Simulation summary

With RPBE + Boltzmann transport, we obtain for β′-ZnAg (remark: the same calculation in r2SCAN missed its lab check) a phonon-limited electrical resistivity at 295 K of 7.18 μΩ-cm, a phonon-limited electrical resistivity at 373 K of 9.13 μΩ-cm and a phonon-limited electrical resistivity at 673 K of 16.5 μΩ-cm.
Calculations on a surface Hf atom (bonded to 7 O; 1.5 Å below the adsorbate-free surface's top heavy atom) beside intact adsorbed O3 on OH-terminated m-HfO₂(1̄11) (terminal OH: 2.3 nm⁻², bridging OH: 2.3 nm⁻²) (coverage 0.76 per nm²) with r2SCAN on r2SCAN+rVV10 geometries yield a ground-state QTAIM charge of Hf of 2.69 e and a Bader charge of Hf with the core hole (hole charge included) of 2.82 e.
With ωB97X-D3(BJ), we obtain for the transition state of the gas-phase abstraction Ir(MeCp)(cod) + OH → Ir(cyclo[C(CH2)CHCHCHCH])(cod) + H2O (doublet path; cod: 1,5-cyclooctadiene) an interatomic distance R(C-H) of the cleaving bond of 1.20 Å, a Mayer bond order of the breaking C–H bond of 0.71, a forming O–H bond length of 1.35 Å and a Mayer bond order of the forming O-H bond of 0.34.
Calculations on the gas-phase dipolar dissociation e⁻ + Rh(C₂H₄)(CO) → Rh(CO)⁻ + C₂H₄⁺ + e⁻ with B2GP-PLYP-D3(BJ)//ωB97X-D3(BJ) (remark: not checked against measurements) yield a 0 K thermochemical limit for the reaction of 10.08 eV.